Computed values

Compound & Space group & System & Functional & Lowest optical phonon at the zone centre (negative if imaginary) [cm⁻¹] \\
\hline
TlAgCd2F4Cl2 & I4mm & at 1 GPa & DFT (PBEsol) & -85.95 \\
Ba2AuIn3 & No. 8 & ε_biax = +3% in the (001) plane & DFT (PBEsol) & 43.14 \\